DFT results

formula	space group	case	functional	electron affinity (EA) [eV]	measured
(100)-oriented ordered Sn$_{0.5}$Si$_{0.5}$O$_{2}$ surface	Pmn2$_{1}$, #31	7.4 Å thick film	HSE06@PBE	5.61	-
MoSSe	P3m1	sheet, 2 layers	rev-vdW-DF2	4.79	-
(010)-oriented GeSi$_{2}$N$_{4}$ surface	P2$_{1}$/m, #11	7.4 Å thick film	GGA-PBEsol	4.89	-
(110)-oriented magnesium monoxide surface	F-43m, #216	6.5 Å thick film	GGA-PBEsol	2.78	MgO (Fm-3m): electron affinity = 1.2 eV